First-principles data

β-silicon nitride, V_N-H_i complex, charge -3, spin 1/2, on the N site with 3 Si at a mean 1.74 Å, about Cs symmetry, nucleus: N with 3 Si at 1.68 to 1.96 Å, 1.96 Å from the atom with the most spin, mean of 2 alike
functional: HSE
¹⁴N isotropic hyperfine coupling constant: 11.0 MHz
axial part b of the ¹⁴N hyperfine interaction (A∥ = a_iso + 2b): 0.97 MHz
e²Qq/h (¹⁴N): -2.00 MHz
asymmetry of the EFG tensor: 0.09
spin-up minus spin-down electron count in the atom's Voronoi cell: 0.023 electrons
local s-channel spin population (PAW-sphere projection): 0.004 electrons